First-principles data

Crystal	Space group	System	Method	Result
Ta2Sn4Pt2PSe15	Cm	dopants on nearby sites	rVV10	density of states within about 0.4 eV of the Fermi energy 0.361 states/eV per atom
HfZr2Cu	P4/mmm	(110) surface, 6.7 Å film	r2SCAN meta-GGA	average nearest-neighbor distance ⟨dNN⟩ 2.824 Å; height difference between the highest and lowest nuclei in the film 4.429 Å; shortest interatomic distance 2.713 Å
Ag7Al3	P-1	-	EAM (force field)	average volume per atom 16.8 Å³ per atom
Pd4Cu3In2(001) surface	C2/m	15.9 Å thick	r2SCAN meta-GGA	work function 4.39 eV